TaSnS4 in P2/m was studied in optB86b-vdW, where its density of states within about 0.2 eV of the Fermi energy equals 0.413 states/eV per atom.
Within rVV10, hexagonal ordered Hf0.5Ti0.5N in P-6m2 is found to have a density of states within about 0.2 eV of the Fermi energy of 0.283 states/eV per atom.